DFT results

We ran r2SCAN+rVV10 on Tc$_{2}$OBr$_{4}$Cl$_{2}$ (C2/m) and found that its formation energy per atom is -0.80 eV/atom.

We ran r2SCAN meta-GGA on ThCl2F2 (I41/amd) and found that its formation energy per atom is -3.47 eV/atom.

We ran r2SCAN meta-GGA on Mn$_{2}$GeSi$_{2}$ (Pcca) and found that its formation energy per atom is -0.06 eV/atom.

When Cs$_{2}$RbVCl$_{6}$ (cesium rubidium vanadium chloride) (P$\bar{1}$) is calculated with r2SCAN+U, the formation energy per atom is -2.00 eV/atom.

We ran r2SCAN+D4 on I$_{3}$Cl (P$\bar{1}$) and found that its formation energy per atom is -0.11 eV/atom.

We ran r2SCAN meta-GGA on LaBC$_{2}$N$_{2}$ (R$\bar{3}$m) and found that its formation energy per atom is -0.24 eV/atom.

When CsZn2PS (I4mm) is calculated with r2SCAN+rVV10, the formation energy per atom is -0.80 eV/atom.

When Rh$_{4}$SbTe$_{7}$ (R3) is calculated with optB86b-vdW, the formation energy per atom is -0.41 eV/atom.

We ran r2SCAN meta-GGA on Cs2SrF4 (I4/mmm) and found that its formation energy per atom is -3.43 eV/atom.

We ran r2SCAN meta-GGA on ScCo$_{2}$Sn$_{3}$ intermetallic (P$\bar{4}$m2) and found that its formation energy per atom is -0.16 eV/atom.

We ran r2SCAN+rVV10 on Ta$_{2}$CCl$_{2}$ (R$\bar{3}$m) and found that its formation energy per atom is -1.14 eV/atom.

When Hg$_{4}$CoI$_{10}$ (mercury cobalt iodide) (I$\bar{4}$) is calculated with r2SCAN+U, the formation energy per atom is -0.34 eV/atom.

When MnNb4N5 (Pmm2) is calculated with r2SCAN meta-GGA, the formation energy per atom is -1.15 eV/atom.

When Sr$_{2}$PtIrO$_{5}$ (strontium platinum iridium oxide) (P4/m) (no spin) is calculated with r2SCAN meta-GGA, the formation energy per atom is -1.76 eV/atom.

When BaZnSn intermetallic (P6$_{3}$/mmc) is calculated with r2SCAN+rVV10, the formation energy per atom is -0.64 eV/atom.

We ran r2SCAN meta-GGA on NbNiPt (I4mm) and found that its formation energy per atom is -0.51 eV/atom.

We ran r2SCAN meta-GGA on CeB$_{4}$C$_{2}$ (I4/mmm) and found that its formation energy per atom is -0.23 eV/atom.

When PtAu$_{3}$ intermetallic (R$\bar{3}$m) is calculated with r2SCAN meta-GGA, the formation energy per atom is 0.01 eV/atom.

We ran r2SCAN meta-GGA on α-calcium digermanide and found that its formation energy per atom is -0.56 eV/atom.

We ran r2SCAN meta-GGA on LiCu$_{2}$F$_{4}$ (lithium copper fluoride) (C2/m) and found that its formation energy per atom is -2.00 eV/atom.

We ran DFT (PBE) on C15 NbBe$_{2}$ and found that its formation energy per atom is -0.19 eV/atom. As measured, it has a formation enthalpy of -61.09 kJ/mol (298.15 K).

When BaZnSi (barium zinc silicide) (P4/nmm) is calculated with r2SCAN meta-GGA, the formation energy per atom is -0.41 eV/atom.

When BaAuF (barium gold fluoride) (P4/nmm) is calculated with HSE06 hybrid DFT, the formation energy per atom is -2.26 eV/atom.

When Ti$_{2}$NbAu intermetallic (Ama2) is calculated with r2SCAN meta-GGA, the formation energy per atom is -0.33 eV/atom.

When W$_{2}$OsB$_{2}$ (tungsten osmium boride) (P4/mbm) is calculated with r2SCAN meta-GGA, the formation energy per atom is -0.15 eV/atom.

We ran r2SCAN meta-GGA on NbRuSi (niobium ruthenium silicide) (Ima2) and found that its formation energy per atom is -0.71 eV/atom.

We ran HSEsol on Ba$_{2}$CuO$_{2}$Br (R$\bar{3}$m) and found that its formation energy per atom is -2.20 eV/atom.

We ran r2SCAN meta-GGA on La$_{3}$ZrSb$_{2}$As$_{3}$ (P6$_{3}$/mcm) and found that its formation energy per atom is -1.42 eV/atom.

When Rb2Co2O5 (R-3m) is calculated with r2SCAN+U, the formation energy per atom is -1.16 eV/atom.

When Al$_{3}$V$_{3}$O$_{8}$ (aluminum vanadium oxide) (R$\bar{3}$m) is calculated with r2SCAN+U, the formation energy per atom is -2.89 eV/atom.

When MnPO$_{4}$ (manganic phosphate) (Pnma) is calculated with r2SCAN+U+rVV10, the formation energy per atom is -2.31 eV/atom.

We ran r2SCAN meta-GGA on Cs$_{3}$Pb$_{3}$Bi intermetallic (Cm) and found that its formation energy per atom is -0.40 eV/atom.